Compound, Space group, System, Functional, Remark, Result
the aqueous equilibrium [Zn(HO2)(H2O)5]⁺ + HO2⁻ ⇌ [Zn(HO2)2(H2O)3] + 2 H2O, -, "ligand, in any protonation state: peroxide", PBE0-D3(BJ)/SMD//B3LYP-D4 with 12 explicit outer waters, the same calculation in ωB97M-V/SMD missed its lab check; the method's mean absolute error on like measurements is 2.2 log units, base-10 logarithm of the binding constant K at 25 °C 2.7
the gas-phase dissociative electron attachment e⁻ + WF3(OH) → WF2(OH) + F⁻, -, -, r2SCAN-D4//ωB97X-D3(BJ), not checked against measurements; a ground state's spin is unsure, thermochemical reaction threshold ΔE(0 K) 2.32 eV
RhCl₂ + F⁺ + 2e⁻ channel in the electron ionization of gas-phase RhFCl₂, -, -, ωB97M-V//ωB97X-D3(BJ), not checked against measurements, thermochemical reaction threshold ΔE(0 K) 20.16 eV
Σ17 (530)[001] symmetric tilt grain boundary in CsCl-type RhAl, -, -, r2SCAN, not checked against measurements, grain boundary energy (γgb) 1.626 J/m^2; interfacial excess volume per unit area 0.46 Å
cubic elemental silicon (Si), Fd3̄m, "Si knock-on, single 13.1 eV recoil along [-0.46 -1 -0.53] in a 144-atom cell at 0 K, 4-fold Si coordination, launched 60° from the vector to a bonded neighbour, initial line of flight passing 0.8 Å from the Si atom 4.4 Å ahead", RPBE on r2SCAN geometries, not checked against measurements, max. PE over trajectory frames (perfect lattice taken as zero) 10.15 eV
*NbF₂ → *NbF + *F on NbSi₂(101̄2) (Si-terminated), -, -, optB88-vdW//rev-vdW-DF2, this method puts whole depositions too far uphill; the surface itself rearranges, reaction energy with each species adsorbed separately -0.29 eV
alpha-Al2O3, R-3c, "vacancy of Al, charge +1, spin 1, about C1 symmetry, nucleus: O with 4 Al at 1.86 to 2.07 Å, 2.28 Å from the atom with the most spin", r2SCAN on HSE06 geometries, the state is in doubt, oxygen-17 quadrupole coupling constant (QCC) 3.40 MHz; spin density integrated over the atom's Voronoi cell 0.155 electrons
zinc-blende BP, F-43m, -, PBEsol, -, diagonal element of the isotropic on-site force-constant matrix of P 22.4 eV/Å²
gas-phase reaction Si(CH2Ph)Cl3 → SiCl3 + CH2Ph, -, -, a collision-limit estimate on CCSD(T)//PBE0-D3(BJ), not checked against measurements, log10 of an upper bound on the high-pressure rate constant in s⁻¹ at 200 °C -17.7; log10 of an upper bound on the high-pressure rate constant in s⁻¹ at 300 °C -11.1; log10 of an upper bound on the high-pressure rate constant in s⁻¹ at 400 °C -6.5
gas-phase dissociative electron attachment e⁻ + SiMe2(NMe2)2 → SiMe2(NMe2) + NMe2⁻, -, -, CCSD(T)//ωB97X-D3(BJ), not checked against measurements, thermochemical reaction threshold ΔE(0 K) 3.65 eV
non-crystalline In-Zn oxide of metal composition In:Zn = 5:1, -, "O atom (bonded to 3 In; 2.73 Å from the defect) at interstitial H (charge -1; as H on metal; nearest metals Zn at 1.6 Å, In at 1.9 Å, In at 2.9 Å, Zn at 3.1 Å and In at 3.5 Å)", HSE06 on r2SCAN geometries, such values missed their lab check; a learned potential made the glass; usually not the lowest form at this charge, ¹⁷O quadrupolar coupling constant C_Q 3.46 MHz
tetragonal hafnium orthosilicate (HfSiO₄), I4₁/amd, "indium interstitial defect (Inᵢ), most stable configuration on the diffusion path", HSE06, a rival form or path lies close; not checked against measurements, "relaxation volume for q = +3, EF at the VBM 18.4 Å^3; relaxation volume ΔV_rel of the +3 charge state, Fermi energy at the conduction band edge 30.2 Å^3"
am-In₂O₃, -, "O atom (bonded to 4 In; 2.71 Å from the defect) at an O vacancy (charge +2; the missing O was bonded to 4 In; nearest metals In at 1.9 Å, In at 2.3 Å, In at 2.6 Å, In at 2.8 Å and In at 3.0 Å)", LAK on r2SCAN geometries, such values missed their lab check; a learned potential made the glass, ¹⁷O quadrupolar coupling constant C_Q 3.00 MHz
"Se–Mo pair (neutral atoms, isolated)", -, "collision: head-on, energy: CM frame, electronic state: lowest found", scalar-relativistic ωB97M-V, not checked against measurements, internuclear separation at closest approach for E = 1000 eV 0.626 Å; internuclear separation at closest approach for E = 3000 eV 0.4515 Å
D0a NbPt₃, -, "r²SCAN meta-GGA geometry, axes labelled b, c, a from longest to shortest", HSE06 + Boltzmann transport with a constant mean free path, the same calculation in r2SCAN missed its lab check; so anisotropic that a polycrystal's value can lie far from the mean, Hall carrier density at 295 K from the absolute value of the average Hall coefficient 1.68 ×10²² cm⁻³; carrier Hall mobility normalised to a mean free path of 1 nm at 295 K 2.32 cm2/V·s
2H-tungsten disulphide, -, "carbon interstitial defect (Cᵢ), each chemical potential set to the energy per atom of the pure element", r2SCAN+rVV10 with HSE06 band edges, a lower state may be missing; not checked against measurements, formation energy (EF = Eg/2) 3.62 eV; equilibrium charge state for a mid-gap Fermi level -1 e
wurtzite GaN with Sc on 41.7% of the cation sites, -, "stress-free, one quasi-random Ga28Sc20N48 cell, uniform polarization reversal through the layered hexagonal structure", r2SCAN+rVV10, -, spontaneous polarization Ps (half the switched charge along c) 111.4 μC cm⁻²; average relative displacement of anions and cations on polarization reversal 1.141 Å; effective charge per anion over the polarisation reversal path -3.04 e
aqueous Ge-Si scission with F⁻ as the etching species (GeF₃-SiH₃ cluster for SiGe), -, "extra explicit waters: 3, etchant: 1 M, mechanism: associative", LC-ωPBE-D3(BJ)/SMD//B3LYP-D4, this method missed its lab check, "reactant-complex free energy at 25 °C, referenced to the free reactants 46.2 kJ mol⁻¹; Gibbs free energy of the first intermediate (adduct) relative to the separated reactants at 25 °C -7.2 kJ mol⁻¹; ΔG‡(TS2) with respect to the separated reactants for Ge–O bond formation at 25 °C 4.1 kJ mol⁻¹; second-intermediate free energy referenced to the free reactants (adduct, 25 °C) 3.0 kJ mol⁻¹; relative Gibbs energy of transition state 3 (Ge-Si cleavage and 2 H transfers, separated reactants = 0, 25 °C) 156.2 kJ mol⁻¹; ΔG of the product complex vs. separated reactants (25 °C) -30.0 kJ mol⁻¹"
amorphous InGaZnO_x (In/Ga/Zn molar ratio 3/1/1), -, "In atom (neighbours O at 2.10, 2.14, 2.16, 2.31, 2.37 and 2.38 Å; nearest metal In at 3.34 Å; 4.77 Å from the defect) at an O vacancy (charge +1; the missing O was bonded to 3 In and 1 Ga; nearest metals Ga at 1.7 Å, In at 2.2 Å, In at 2.5 Å, In at 2.9 Å and In at 3.4 Å)", HSE06 on r2SCAN geometries, a learned potential made the glass; this form is never the stable one in HSE06, l = 0 component of the spin population in the atom's PAW augmentation sphere 0.002 electrons; p-orbital spin population in the atom's PAW sphere 0.001 electrons; l = 2 spin population in the atom's PAW augmentation sphere 0.001 electrons
one Pb atom on free-standing monolayer 1H-MoS2 with one Mo vacancy, -, -, rev-vdW-DF2 on r2SCAN+rVV10 geometries, the same calculation in r2SCAN+rVV10 missed its lab check, "E_sheet + E_free atom − E_sheet+atom at the most stable site 3.86 eV; energy of the transition state for crossing the sheet, with the free atom as zero -2.64 eV; energy change from an adatom on the pristine sheet to the most stable site -2.70 eV; relative energy of the pass-through transition state (zero: adatom on pristine sheet) -1.47 eV"
process H₂O₂ + Zr(OH)₃(NHZrF₃) → ZrF₃(OOH) + Zr(OH)₃(NH₂) in the aqueous phase, -, "undissociated solutes at 1 mol L⁻¹ in pure water, no explicit solvent molecules", DLPNO-CCSD(T)/CBS//B3LYP-D4 plus ωB97M-V/SMD solvation, checked against only a few measurements, free energy of reaction ΔGr (T = 25 °C) -85.6 kJ mol⁻¹
"hydrogenated amorphous silicon carbide (a-SiC:H, 42 at.% H, Si₄₀C₄₄H₆₀ cell)", -, "reaction Si-CH3 + HCl → Si-Cl + CH4 of one molecule with one Si-CH3 bond, at one 1.89 Å bond picked for a low product, with the attacked Si bonded to 4 C, and the leaving C to 3 H and 1 Si at angles of 104°, 109° and 122° to the bond", r2SCAN+rVV10, the glass is a bond-switching model, "ZPE correction to the energy of the reactant complex (relative to the isolated molecule and pristine glass) 0.04 eV; ΔE_ZPE for the reaction of the free gas with the empty glass, with the by-product removed to the gas phase 0.07 eV"
bare W(110), -, "(cyclopentadienyl)tris(dimethylamido)hafnium adsorbed on a full inhibitor layer of trichloro(propyl)silane (bound by Si(nPr)Cl3 → SiC3H7* + 3 Cl*; 1.3 per nm²), less one molecule per cell,, 1.48 nm² cell, gas at 10 Pa", transition-state theory on r2SCAN+rVV10, "not checked against measurements; the inhibitors move aside, over an unknown barrier; with estimated vibrations", "base-10 logarithm of the equilibrium fractional coverage of the intact adsorbate at 250 °C, without reactions 0.0"
SiH₃⁻ formation from Te(SiH₃)₂ by gas-phase DEA with loss of neutral Te(SiH₃), -, -, B2GP-PLYP-D3(BJ)//ωB97X-D3(BJ), not checked against measurements, thermochemical reaction threshold ΔE(0 K) 1.45 eV
SiO₂ in non-crystalline form, -, "one HF molecule, in the ring of 7 Si and 7 O forming one cell's limiting constriction, whose centre lies 2.22 Å from the nearest atom of the undistorted network, shortest contact 1.51 Å for H···O", r2SCAN+rVV10, "not checked against measurements; a learned potential made the glass; one of the path's saddles is unconfirmed, so the barrier may be too low", "permeation energy barrier ΔE_perm (top of the easiest pathway through the glass, with the free gas as zero) 0.04 eV; percolation barrier for diffusion through the glass, measured from the deepest site 0.56 eV; ZPE correction to the permeation barrier 0.08 eV"
"ZrO₂:(Nb,N) in the polar Pca2₁ phase, 12.5% cation-site Nb and 6.25% anion-site N", -, "zero external stress, single Zr₂₈Nb₄O₆₀N₄ SQS cell, concerted ferroelectric switching via tetragonal geometry", r2SCAN+rVV10, the tetragonal structure is distorted, transition-state cell volume normalised by the number of cation sites 33.82 Å^3; computed Eg (at the transition state) 3.13 eV
CH₃CHCH₃ on the Co/Si-terminated (100) surface of CoSi, -, -, optB88-vdW//rev-vdW-DF2, the same calculation in rev-vdW-DF2 missed its lab check, formation energy w.r.t. CH₄(g) + H₂(g) 1.29 eV
"Rb–Ba pair (neutral atoms, isolated)", -, "different orbitals for different spins, lowest state found", scalar-relativistic r2SCAN, -, difference between the numbers of majority- and minority-spin electrons at 1.5 Å 3; difference between the numbers of majority- and minority-spin electrons at 1.6 Å 1; difference between the numbers of majority- and minority-spin electrons at 1.8 Å 1; difference between the numbers of majority- and minority-spin electrons at 2 Å 1; difference between the numbers of majority- and minority-spin electrons at 4 Å 1
reaction [CH3][N]1[SiH]2[N]([CH3])[C]12[CH3]* → cyclo[C(CH3)(NCH3)N(CH3)SiH]* on Ir(111), -, -, harmonic transition-state theory on rev-vdW-DF2, this method missed its lab check on barriers; a bond is so stretched that an adsorbate may be little more than its pieces; it probably has a faster way to split; further bonds break past the saddle, log10 kr (s⁻¹) for the reverse reaction at 300 °C 12.9
pristine (010) facet of Pnma NiSi (smallest lattice constant b), -, "Cl atom (bonded to Mo, and to Si of the surface) of intact adsorbed MoO2Cl2, coverage 0.89 × 10¹⁴ cm⁻²", RPBE ΔSCF on r2SCAN+rVV10 geometries, "not checked against measurements; the thin slab distorts; the surface is metastable, as it has a lower form", ΔBE(Cl 2p3/2) vs. Cl bonded to Mo in MoO₂Cl₂(g) (adsorbate-free surface work function Φ added) -2.93 eV
gas-phase dissociative electron attachment e⁻ + MeNO2 → NO2 + CH3⁻, -, parent molecule: nitromethane, B2GP-PLYP-D3(BJ)//ωB97X-D3(BJ), not checked against measurements, thermochemical reaction threshold ΔE(0 K) 2.47 eV
gas-phase reaction SiCl4 + H2O → SiCl3(OH) + HCl, -, -, ωB97M-V//PBE0-D3(BJ), not checked against measurements; the barrier from the reactants' complex may be much higher, "single-step enthalpy barrier at 298 K from separated reactants 86.3 kJ mol⁻¹; one-step free-energy barrier at T = 298 K and p = 1 bar, measured from the isolated reactants 126 kJ mol⁻¹; one-step free-energy barrier at T = 500 K and p = 1 bar, measured from the isolated reactants 154 kJ mol⁻¹; one-step free-energy barrier at T = 700 K and p = 1 bar, measured from the isolated reactants 182 kJ mol⁻¹"